DFT results

formula; space group; case; method; density of states within about 0.4 eV of the Fermi level [states/eV per atom]
tetragonal WGeSi; P4/mmm, #123; Zn_Si defect, 12.5% Zn doping; DFT-PBE; 0.273